With PBE+D3(BJ), we obtain for the MgZn5O6(10-10) surface (space group P31m) (14.8 Å film) an electron affinity of 4.9 eV.